Simulation summary

Q: What does SOGGA give for Al2 Co2 Nb1 Ru2 Ta1 [P-4m2] (periodic 1/1 multilayer)?
A: The electronic density of states near the Fermi level (within about 0.4 eV) is 0.610 states/eV per atom, the spin polarisation near the Fermi level is 41.33 % and the max. atomic spin moment ms is 0.807 μ_B.

Q: What does r2SCAN give for In1 Nb2 Pd1 V2 [Cmmm] (periodic 1/1 multilayer)?
A: The electronic density of states near the Fermi level (within about 0.4 eV) is 0.798 states/eV per atom.

Q: What does r2SCAN give for Hf2TaNbSi2 [Pma2] (1 + 1 superlattice)?
A: The electronic density of states near the Fermi level (within about 0.4 eV) is 0.500 states/eV per atom.

Q: What does PBEsol give for MnCoFe2 [P4/mmm] (2 + 2 superlattice)?
A: The electronic density of states near the Fermi level (within about 0.4 eV) is 1.157 states/eV per atom, the spin polarisation near the Fermi level is 6.07 % and the max. atomic spin moment ms is 2.689 μ_B.

Q: What does LDA give for Hf1 Ti3 [P63/mmc]?
A: The electronic density of states near the Fermi level (within about 0.4 eV) is 1.329 states/eV per atom.

Task: estimate the PBEsol result for B2 cobalt aluminide [Pm-3m] (remark: doubtful: the average over energy may be far from the value at the Fermi level itself, and can even change the other way).
Answer: electronic density of states near the Fermi level (within about 0.4 eV) 0.508 states/eV per atom

Q: What does TASK give for TaVPd [P4mm] (1 + 1 superlattice)?
A: The electronic density of states near the Fermi level (within about 0.4 eV) is 0.835 states/eV per atom.

Q: What does HSEsol give for Ge1 Mn4 Sc4 Si3 [Pm]?
A: The electronic density of states near the Fermi level (within about 0.4 eV) is 0.423 states/eV per atom, the spin polarisation near the Fermi level is -48.75 % and the max. atomic spin moment ms is 4.049 μ_B.

Q: What does HSE06 give for Fe1 Ga2 Mn1 Ni4 [P4/mmm]?
A: The electronic density of states near the Fermi level (within about 0.4 eV) is 0.198 states/eV per atom, the spin polarisation near the Fermi level is 30.86 % and the max. atomic spin moment ms is 3.912 μ_B.

Q: What does PBEsol+SOC give for Co1 Ga2 Ni1 [P4/mmm] (periodic 3/3 multilayer)?
A: The electronic density of states near the Fermi level (within about 0.4 eV) is 0.530 states/eV per atom, the max. atomic spin moment ms is 0.302 μ_B and the maximum on-site orbital magnetic moment (absolute value) is 0.015 μ_B.

Q: What does MS-B86bl give for B1 C1 Ga2 Hf4 [R3m] (periodic 1/1 multilayer)?
A: The electronic density of states near the Fermi level (within about 0.4 eV) is 0.567 states/eV per atom.

Q: What does LDA give for Ir2 Pd1 Pt2 V1 [Cm] (periodic 2/2 multilayer)?
A: The electronic density of states near the Fermi level (within about 0.4 eV) is 1.107 states/eV per atom.

Task: estimate the TASK result for Al1 Fe2 Hf1 [Fm-3m].
Answer: electronic density of states near the Fermi level (within about 0.4 eV) 0.851 states/eV per atom, spin polarisation near the Fermi level -47.30 % and max. atomic spin moment ms 2.476 μ_B

Task: estimate the rVV10 result for Cr3 Sn1 [Pm-3n].
Answer: electronic density of states near the Fermi level (within about 0.4 eV) 0.989 states/eV per atom

Q: What does PBEsol give for Nb6 S1 Te1 [P-3] (periodic 3/3 multilayer)?
A: The electronic density of states near the Fermi level (within about 0.4 eV) is 0.561 states/eV per atom.

Task: estimate the WC result for Ag1 Ga1 Pt2 [P4/mmm].
Answer: electronic density of states near the Fermi level (within about 0.4 eV) 0.251 states/eV per atom

Task: estimate the optPBE-vdW result for Co1 Ni1 W8 [P4/n] (periodic 2/2 multilayer).
Answer: electronic density of states near the Fermi level (within about 0.4 eV) 0.937 states/eV per atom, spin polarisation near the Fermi level -5.97 % and max. atomic spin moment ms 1.188 μ_B

Task: estimate the HSE06 result for Ag2 As1 Se4 Sn1 [P1].
Answer: electronic density of states near the Fermi level (within about 0.4 eV) 0.332 states/eV per atom

Task: estimate the r2SCAN result for Ag1 Au1 Cu1 In1 [P21/m] (periodic 2/2 multilayer).
Answer: electronic density of states near the Fermi level (within about 0.4 eV) 0.300 states/eV per atom

Task: estimate the PBEsol result for Nb4 Pt1 [R-3m].
Answer: electronic density of states near the Fermi level (within about 0.4 eV) 1.016 states/eV per atom

Q: What does LDA give for Ca3 Zn1 [P4/mmm]?
A: The electronic density of states near the Fermi level (within about 0.4 eV) is 0.895 states/eV per atom.

Task: estimate the PBEsol result for As1 Mn1 Te2 [R-3m] (periodic 4/4 multilayer).
Answer: electronic density of states near the Fermi level (within about 0.4 eV) 0.615 states/eV per atom, spin polarisation near the Fermi level -15.68 % and max. atomic spin moment ms 3.953 μ_B

Q: What does PBEsol give for C1 Hf1 N1 Zr1 [P-6m2] (periodic 2/2 multilayer)?
A: The electronic density of states near the Fermi level (within about 0.4 eV) is 0.288 states/eV per atom.

Task: estimate the r2SCAN result for MgRuZn [Amm2].
Answer: electronic density of states near the Fermi level (within about 0.4 eV) 0.687 states/eV per atom